Computed values

Po (R-3m), (10-11) surface, 13.1 Å film | SG4 | surface energy per unit area: 0.2 J m⁻²